formula  space group  case  method  remark  result
FePdPt2  P4/mmm, #123  -1.5% uniaxial deformation along [110]  N12  doubtful  mean Fermi velocity 2.652 10⁵ m/s; spin polarisation near the Fermi level -53.97 %
alpha-Ta2C  -  (11-20) plane strained biaxially by +0.8%  DFT-HSE06  doubtful  mean Fermi velocity 4.468 10⁵ m/s
BaSrLi  I4mm, #107  -  r2SCAN+rVV10  doubtful  mean Fermi velocity 2.822 10⁵ m/s
HgBiP  P3m1, #156  -  DFT-r2SCAN  doubtful  mean Fermi velocity 6.294 10⁵ m/s
BaPd2Ge  R-3m  -  DFT (LDA)  doubtful  mean Fermi velocity 5.652 10⁵ m/s
NiPt  Pm-3m, #221  -  DFT (LDA)  doubtful  mean Fermi velocity 2.977 10⁵ m/s
L13 Pt3Cu  -  -  SOGGA  doubtful  mean Fermi velocity 4.785 10⁵ m/s
HfTaAl2  P4/mmm, #123  -  HSE12  doubtful  mean Fermi velocity 7.430 10⁵ m/s
MoPt2  I4/mmm, #139  at the lattice parameters of TaPt2  DFT-PBEsol  -  mean Fermi velocity 2.196 10⁵ m/s; Drude plasma energy (mean over directions) 2.500 eV; Drude plasma energy (in the basal plane) 2.703 eV; Drude plasma energy (along c) 2.035 eV; resistivity times mean free path, ρλ (mean over directions) 27.86 10⁻¹⁶ Ω m²; resistivity times mean free path, ρλ (in the basal plane) 25.25 10⁻¹⁶ Ω m²
CaCu2Sn  R-3m, #166  -  DFT-r2SCAN  doubtful  mean Fermi velocity 8.308 10⁵ m/s
SrMgAu2  P4/mmm, #123  -  DFT-PBEsol  doubtful  mean Fermi velocity 6.821 10⁵ m/s
CaZnSi2  R-3m  -  DFT (LDA)  -  mean Fermi velocity 7.008 10⁵ m/s
AuInGa2  P4/mmm, #123  at the lattice parameters of AuInSn2  DFT-r2SCAN  doubtful  mean Fermi velocity 8.341 10⁵ m/s
BiTe3  P4/mmm, #123  -  DFT-HSE06  -  mean Fermi velocity 13.91 10⁵ m/s
CaYPt2  P4/mmm, #123  +1.5% uniaxial deformation along [001]  DFT-HSE06  doubtful  mean Fermi velocity 6.511 10⁵ m/s
CaSn2Sb  P4/mmm, #123  (001) plane strained biaxially by -4.5%  DFT-HSE06  doubtful  mean Fermi velocity 8.911 10⁵ m/s; energy relative to the unstrained cell 28.68 meV/atom
MoInZn2  P4/mmm, #123  -  WC  doubtful  mean Fermi velocity 5.771 10⁵ m/s
LaScS2  R3m, #160  at the lattice parameters of LaYS2  DFT-r2SCAN  doubtful  mean Fermi velocity 2.942 10⁵ m/s
Lu3Zr  Pm-3m, #221  -  WC  doubtful  mean Fermi velocity 2.437 10⁵ m/s
full-Heusler MnCo2Al  -  -  DFT-r2SCAN  -  mean Fermi velocity 1.817 10⁵ m/s; spin polarisation near the Fermi level 29.97 %; largest spin moment on one atom 2.918 μB
Ni2AuIn  P4/mmm, #123  -  SCAN  doubtful  mean Fermi velocity 3.251 10⁵ m/s
In2SnPb  I-4m2, #119  +1% uniaxial deformation along [010]  DFT-PBEsol  doubtful  mean Fermi velocity 9.769 10⁵ m/s
Sr2MgAl  P4mm, #99  -  HISS  -  mean Fermi velocity 5.060 10⁵ m/s
ZrPdGa  P-6m2, #187  -  WC  -  mean Fermi velocity 4.587 10⁵ m/s
CaSn2As  P4/mmm, #123  -  LAK  doubtful  mean Fermi velocity 8.444 10⁵ m/s
MgAl  Cmcm, #63  -  DFT (LDA)  doubtful  mean Fermi velocity 9.839 10⁵ m/s
Zr2AgAl  P4/mmm, #123  +0.5% uniaxial deformation along [110]  r2SCAN+SOC  -  mean Fermi velocity 3.606 10⁵ m/s; energy relative to the unstrained cell 0.165 meV/atom; uniaxial stress, positive in tension 0.520 GPa
HfNbC2  R-3m, #166  (11-20) plane strained biaxially by +3%, remaining dimensions unchanged  DFT-HSE06  -  mean Fermi velocity 7.089 10⁵ m/s
Y2TeSe  R3m  -  DFT (LDA)  doubtful  mean Fermi velocity 2.867 10⁵ m/s
W2CrFe  Fm-3m, #225  at the lattice parameters of Ta2CrFe  WC  doubtful  mean Fermi velocity 2.207 10⁵ m/s
Al2BiSe  R-3m  -  rev-vdW-DF2  doubtful  mean Fermi velocity 9.018 10⁵ m/s
Ba2AuCu  Fm-3m  -  LDA (VWN)  doubtful  mean Fermi velocity 4.620 10⁵ m/s